First-principles data

Formula	Symmetry	System	Method	Result
MoWPt4Co2	Amm2	m/n superlattice, m = 1, n = 1	SevenNet-l3i5 (machine-learned potential)	G_H 48.27 GPa; aggregate Young's modulus Y (VRH) 135.8 GPa; highest phonon frequency at q = 0 for the cell used in the calculation 199.6 1/cm; ν_H 0.407; polycrystalline longitudinal sound velocity 4.249 km/s; polycrystalline shear wave velocity 1.684 km/s
PdCuTe4	P2/m	-	SevenNet-0 (machine-learned potential)	G_H 6.24 GPa; aggregate Young's modulus Y (VRH) 17.87 GPa; ν_H 0.431; polycrystalline longitudinal sound velocity 2.636 km/s; polycrystalline shear wave velocity 0.916 km/s; θ_D from elastic constants 105.6 K